{"formula": "Mn substituting for Si at the coincidence interface of C54 TiSi2(001) with two sheets of graphene", "case": "one solute atom every 0.59 nm², surface cells coinciding 1:4, rotation angle 0.1°, graphene strained -2.8%/-3.4%, a-shortest, c-longest axis setting", "xc": "RPBE+D4", "remark": "not checked against measurements; an idealized interface, with no sites tried inside the graphene", "ΔE_seg for the lowest-energy segregation site, bulk TiSi2 substitutional reference (negative = attractive) [eV]": -2.18}
{"formula": "TiSi2 (Strukturbericht C54), (101) twin boundary, Al on Si site", "case": "one solute atom per 0.80 nm², substituted for Si lying 2.0 Å from the boundary plane, a and c taken as the shortest and longest axes", "xc": "r²SCAN", "remark": "not checked against measurements", "E_seg vs. substitutional solute in bulk TiSi2 (E_seg < 0: segregation favored) [eV]": -0.19}